DFT results

- Ti<sub>2</sub>CN (P3m1), neutral Ti monovacancy (V<sub>Ti</sub>) (site 5 of 6), 48-atom simulation cell: DFT (PBEsol) density of states N(E) averaged over approximately E<sub>F</sub> ± 0.4 eV 0.245 states/eV per atom
- HfTaS2TeSe, ultrathin sheet: DFT (PBEsol) density of states N(E) averaged over approximately E<sub>F</sub> ± 0.4 eV 0.389 states/eV per atom, E<sub>mix</sub> (reference: HfTaS<sub>2</sub>Se<sub>2</sub> and HfTaS<sub>2</sub>Te<sub>2</sub> sheets of the same type) 3.477 meV/atom
- ordered Ta<sub>1.5</sub>Nb<sub>1.5</sub>Pt (R32), neutral Pt on the Nb site (Pt<sub>Nb</sub>), 32-atom simulation cell: OFR2 density of states N(E) averaged over approximately E<sub>F</sub> ± 0.4 eV 0.915 states/eV per atom
- La<sub>2</sub>RhAu<sub>3</sub>Zn<sub>4</sub> (P-4m2), neutral Zn monovacancy (V<sub>Zn</sub>) (site 1 of 3), 30-atom simulation cell: DFT (PBEsol) density of states N(E) averaged over approximately E<sub>F</sub> ± 0.4 eV 0.599 states/eV per atom
- Ti<sub>2</sub>FePt<sub>2</sub>CuAl<sub>2</sub> (P-4m2), substitutional Ni impurity at the Cu site (Ni<sub>Cu</sub>), 1 of 4 replaced: DFT (PBEsol) density of states N(E) averaged over approximately E<sub>F</sub> ± 0.4 eV 0.557 states/eV per atom, spin polarisation of the electronic states near the Fermi level 21.19 %, net spin magnetic moment per cell 5.771 Bohr magnetons, highest spin moment of any atom 1.519 Bohr magnetons
- A15 Ta3Au (Pm-3n), Ti substituting for Au, 1 in 8: v2-sregTM density of states N(E) averaged over approximately E<sub>F</sub> ± 0.4 eV 1.019 states/eV per atom
- YPdAs<sub>2</sub> (C2/m): r2SCAN meta-GGA density of states N(E) averaged over approximately E<sub>F</sub> ± 0.4 eV 0.619 states/eV per atom
- SrLaTi<sub>2</sub>O<sub>6</sub> (Pmn2<sub>1</sub>): HSE06 hybrid DFT density of states N(E) averaged over approximately E<sub>F</sub> ± 0.4 eV 0.245 states/eV per atom